DFT results

Q: What does PET-OMat-S+D3(BJ) (machine-learned potential) give for PbSnI4 in P2/m?
A: The G_Hill is 6.31 GPa and the E_VRH is 16.29 GPa.

Task: estimate the SevenNet-0 (machine-learned potential) result for TiZrMgO5 in Amm2, #38.
Answer: G_Hill 54.57 GPa, E_VRH 145.4 GPa and Poisson's ratio (Voigt–Reuss–Hill average) 0.333

Task: estimate the PET-OMat-S (machine-learned potential) result for SnCs2Br3Cl3 in Fmm2, #42.
Answer: G_Hill 4.07 GPa, E_VRH 10.48 GPa, maximum zone-centre vibrational frequency of the computational cell 269.3 cm^-1, mixing enthalpy with respect to Fm-3m Cs2SnCl6 and Fm-3m Cs2SnBr6 3.067 meV atom⁻¹, Poisson's ratio (Voigt–Reuss–Hill average) 0.289 and polycrystalline longitudinal sound velocity 1.948 km/s

Q: What does PET-MAD-S 1.6 (machine-learned potential) give for AlGa5Sb5P in Cm, #8?
A: The G_Hill is 31.23 GPa, the E_VRH is 78.17 GPa, the maximum zone-centre vibrational frequency of the computational cell is 370.1 cm^-1 and the mixing enthalpy with respect to Cm Ga5AlSb6 and Cm Ga5AlP6 is 36.23 meV atom⁻¹.